DFT results

vdW-DF2 predicts that chalcopyrite SnBeAs2 has a V/N of 25 Å^3/atom.

r²SCAN gives AlGaP2 (space group C2/m) (pressurized to 1 GPa) a V/N of 20 Å^3/atom.

r²SCAN gives CaP (space group C2/m) a V/N of 23 Å^3/atom.

LDA predicts that ZnLi3 (space group P63/mmc) has a V/N of 15 Å^3/atom.